{"compound": "4H-carborundum", "system": "(P_C–P_Si) defect complex, 4H polytype, charge state 0, point group Cs", "method": "PBEsol at r2SCAN's lattice", "mean distance from P to 3 C neighbours (for the defect's P) [Å]": 1.813}